Computed values

Compound	Space group	System	Method	Remark	Shortest Hf–Hf distance [Å]	Smallest separation between any hafnium atom and its nearest aluminum neighbour [Å]	Smallest separation between any hafnium atom and its nearest nickel neighbour [Å]	Shortest Al–Al distance [Å]	Smallest separation between any aluminum atom and its nearest nickel neighbour [Å]	Shortest Ni–Ni distance [Å]
cubic nickel monoaluminide (NiAl)	Pm3̄m	randomly distributed substitutional Hf on Al sites, 11.8 defects per 100 lattice sites, i.e. 24% of the Al sublattice	PBEsol	not fully relaxed	2.93	2.81	2.47	2.72	2.28	2.48